Calculated properties

La4Ti3O12 (R-3), neutral H interstitial, 38-atom cell, from the pure elements; DFT (PBE); defect formation energy 1.05 eV
monoclinic Co2Mn3Ni7 (P2/m), neutral nickel monovacancy (site 2 of 5), 24-atom cell, from the pure elements; r2SCAN meta-GGA; defect formation energy 1.98 eV
hexagonal C6Nb5Ta (P-6), neutral niobium monovacancy (site 4 of 4), 36-atom cell, from the pure elements; r2SCAN+rVV10 (remark: doubtful: it includes the strain energy of another functional's geometry); defect formation energy 6.65 eV
L12 Pd3Pt, neutral palladium-on-platinum antisite, 32-atom cell, Pd-rich; PET-OMat-S (machine-learned potential); defect formation energy -0.01 eV
tetragonal PtS (P42/mmc), neutral sulfur-on-platinum antisite, under -0.75% of biaxial strain in the (001) plane, 32-atom cell, S-rich; r2SCAN meta-GGA (remark: doubtful: it includes the strain energy of another functional's geometry); defect formation energy 0.85 eV
ReNCl4 (I4), neutral N vacancy, 24-atom cell, from the pure elements; rev-vdW-DF2; defect formation energy 0.12 eV
gray selenium (Se), neutral nitrogen at an interstitial site, 27-atom cell, from the pure elements; PBEsol+D3 (remark: doubtful: it includes the strain energy of another functional's geometry); defect formation energy 2.75 eV
orthorhombic AlP (Imm2), neutral aluminum monovacancy, under -1% of biaxial strain in the (110) plane, 32-atom cell, Al-rich; PET-OMat-S (machine-learned potential); defect formation energy 5.17 eV
theta-Al2O3, neutral hydrogen at an interstitial site, 60-atom cell, O-rich; SevenNet-0 (machine-learned potential); defect formation energy 0.81 eV
B2 AlRu, neutral ruthenium monovacancy, 32-atom cell, Al-rich; DFT (PBEsol); defect formation energy 0.43 eV
C15 W2Zr, neutral zirconium monovacancy, 24-atom cell, W-rich; DFT (PBE); defect formation energy 5.82 eV
trigonal Pt5S2Se8 (P-3m1), neutral platinum self-interstitial, 45-atom cell, from the pure elements; PET-OMat-S (machine-learned potential) (remark: doubtful: it includes the strain energy of another functional's geometry); defect formation energy 2.18 eV
Ni2In-type AlZr2, neutral zirconium monovacancy (11-fold site), 36-atom cell, Zr-rich; PET-OMat-S (machine-learned potential); defect formation energy 2.33 eV
perovskite KMgF3 (Pm-3m), neutral Li interstitial, 40-atom cell, from the pure elements; AM05 (remark: doubtful: it includes the strain energy of another functional's geometry); defect formation energy 3.45 eV
tetragonal Al4CuMn (I422), neutral manganese-on-aluminum antisite, 24-atom cell, from the pure elements; DFT (PBE); defect formation energy 0.92 eV
trigonal Al2In2N6ScY (P3m1), neutral nitrogen monovacancy (site 2 of 6), 36-atom cell, from the pure elements; DFT (PBEsol); defect formation energy 2.66 eV
GeSi9C2 (P1), neutral Si vacancy (site 9 of 9), 24-atom cell, from the pure elements; DFT (PBEsol); defect formation energy 2.03 eV
Li7Sn2 (Cmmm), neutral Li-on-Sn antisite (next to 13 Li and 1 Sn), 36-atom cell, Li-rich; LAK (remark: doubtful: it includes the strain energy of another functional's geometry); defect formation energy -0.05 eV
MgZn3O4 (Amm2), neutral Zn vacancy (site 2 of 2), 32-atom cell, from the pure elements; DFT (PBEsol); defect formation energy 5.66 eV
HfTiSi4 (Amm2), neutral Ti vacancy, 30-atom cell, from the pure elements; DFT (PBEsol); defect formation energy 2.84 eV
In2CTe (R3m), neutral In vacancy (3-fold site), 28-atom cell, from the pure elements; DFT (PBE); defect formation energy 3.18 eV
monoclinic C4GeSi9 (Cm), neutral carbon monovacancy (site 4 of 4), 42-atom cell, from the pure elements; PET-OMAD-S (machine-learned potential); defect formation energy 0.22 eV
rhombohedral GeSn3Te4 (R3m), neutral oxygen at an interstitial site, 32-atom cell, from the pure elements; DFT-LDA (remark: doubtful: it includes the strain energy of another functional's geometry); defect formation energy -1.38 eV
trigonal Mg2Pb3S6Sn (P3m1), neutral sulfur self-interstitial, 36-atom cell, from the pure elements; DFT (PBE); defect formation energy 1.04 eV